B3LYP-D4/C-PCM gives the first transition state in aqueous cleavage of the Si-C bond of Si(OH)3-CH3 (cluster model of a low-k organosilicate) by HF2⁻ (no further explicit waters, etchant at 1 mol/L, associative path; at this point: Si-F forms) a silicon–carbon separation along the bond to the leaving group of 1.858 Å, an unsigned wavenumber of the imaginary mode of 164 1/cm, a r(Si–F, forming) of 2.281 Å and a ∠(forming bond, bond to LG) of 80 deg.
r2SCAN ΔSCF on r2SCAN+rVV10 geometries predicts that a C atom (bonded to 3 H and N; one of 8 alike) of intact adsorbed Hf(NMe2)4 on uncovered (111) face of palladium (coverage 0.95 per nm²) (remark: not checked against measurements) has a core-level C 1s binding-energy shift (relative to C bonded to 3 H and N in gaseous Hf(NMe2)4, a mean over 8 such atoms, after adding the adsorbate-free surface's work function) of -0.83 eV, an initial-state part of the C 1s shift (relative to C bonded to 3 H and N in gaseous Hf(NMe2)4, a mean over 8 such atoms, after adding the adsorbate-free surface's work function) of 1.48 eV and a final-state (screening) part of the C 1s shift (relative to C bonded to 3 H and N in gaseous Hf(NMe2)4, a mean over 8 such atoms, after adding the adsorbate-free surface's work function) of -2.31 eV.